DFT results

When BaSr₇Mn₂Ti₆O₂₄ [Amm2] is calculated with HSE06, the calculated band-gap energy is 2.2 eV.